O/1T-HfS2 monolayer (single adatom) by r²SCAN+rVV10 (remark: the adatom is metastable, as it's lower once it enters or rearranges the surface) -> shortest adatom–S bond length at the global-minimum site 1.71 angstrom, adatom height at the lowest-energy site, relative to the outermost atom of the clean surface -0.26 angstrom, Bader charge at the most stable site -1.21 e, magnitude of the Hirshfeld atomic spin population N↑ − N↓ of the adatom at the minimum-energy site 0.00 μ_B
a single Pt adatom on monolayer 1T-PtS2 by r²SCAN+rVV10 -> shortest adatom–S bond length at the global-minimum site 2.22 angstrom, adatom height at the lowest-energy site, relative to the outermost atom of the clean surface 1.47 angstrom, Bader charge at the most stable site 0.08 e, magnitude of the Hirshfeld atomic spin population N↑ − N↓ of the adatom at the minimum-energy site 0.00 μ_B
Os/1T-ZrS2 monolayer (single adatom) by r²SCAN+rVV10 -> shortest adatom–S bond length at the global-minimum site 2.29 angstrom, adatom height at the lowest-energy site, relative to the outermost atom of the clean surface 0.56 angstrom, Bader charge at the most stable site 0.15 e, magnitude of the Hirshfeld atomic spin population N↑ − N↓ of the adatom at the minimum-energy site 1.35 μ_B